DFT results

Task: estimate the HSE12 result for YScGe2(010) (Pmc21) (film thickness 5.6 Å) (remark: doubtful: it includes the strain energy of another functional's geometry).
Answer: surface energy per unit area 1.51 J/m2

Task: estimate the r²SCAN+SOC result for the (010) surface of ScZr5Rh6 (Cmmm) (13.8 Å film).
Answer: work function φ 3.95 eV

Task: estimate the r²SCAN+SOC result for PtPdCu2(110) (Fm-3m) (film thickness 10.5 Å).
Answer: work function φ 5.19 eV

Q: What does r²SCAN+D3(BJ)-ATM give for the Ag_Ca defect in CaWO4 (P2/c) (substituted fraction x = 1/4)?
A: The net magnetic moment of the simulation cell (spin only) is 1 Bohr magnetons and the largest on-site spin moment is 0.473 Bohr magnetons.

Task: estimate the r²SCAN+D3(BJ)-ATM result for the neutral V_Zn defect (site 2 of 4) in ordered Mg0.125Zn0.875O (C2) (32 atoms per supercell).
Answer: net magnetic moment of the simulation cell (spin only) 1.998 Bohr magnetons and largest on-site spin moment 0.348 Bohr magnetons

Q: What does HSE06 give for dolomite-type CaCoC2O6?
A: The calculated widest DOS gap near the Fermi level E_F is 4.533 eV, the calculated energy of the lowest unoccupied state relative to the highest occupied state is 4.533 eV and the largest on-site spin moment is 2.732 Bohr magnetons.

Q: What does TM give for TaRhCoZn (F-43m)?
A: The magnetic moment per atom is 0.25 μ_B/atom.

Q: What does PBEsol give for a neutral Al vacancy (site 3 of 3) in Al6PAs5 (P-4m2) (48-atom cell)?
A: The calculated energy of the lowest unoccupied state relative to the highest occupied state is 0.000 eV.